Calculated properties

## Mn3N2 (space group P4/mmm), Cu substituting for Mn (5-fold site), 1 in 24
HSE06 results
total magnetization of the cell: 4.885 Bohr magnetons
maximum local spin moment: 3.856 Bohr magnetons